Cd$_{3}$ZnHgSe$_{4}$Te [#8]; vdW-DF (remark: doubtful: it includes the strain energy of another functional's geometry); energy of mixing from Cd3Hg2Se4Te and Cd3Zn2Se4Te in the Cm structure: 4.620 meV/atom